| formula | case | method | distance from K to Si (the 2 nearest Si among the neighbors of K and of its starting site) [Å] | distance from K to Si (the 3rd to 4th nearest Si among the neighbors of K and of its starting site) [Å] |
|---|---|---|---|---|
| diamond cubic elemental silicon | substitutional K (K_Si), neutral, off-center K, 1 unpaired electron | r2SCAN | 2.91 | 3.08 |